DFT results

PBEsol predicts that a neutral Hf vacancy in AlB2-type HfB₂ (space group P6/mmm) (under +1.6% of biaxial strain in the (0001) plane, 24-atom cell) has a density of states within about 0.4 eV of the Fermi level of 0.157 states/eV per atom. GFN1-xTB (tight binding) predicts that Zr2TaSi9C12 (space group P31m) has a density of states within about 0.4 eV of the Fermi level of 0.257 states/eV per atom and an energy of mixing from TaSi3C4 and ZrSi3C4 in the P3m1 structure of -132.9 meV/atom.